BLYP gives C14 Cr2Ti a magnetic moment of 0.00 μB per atom. r²SCAN gives InHg7S6Cl5 [P-1, #2] a formation energy of -0.60 eV per atom.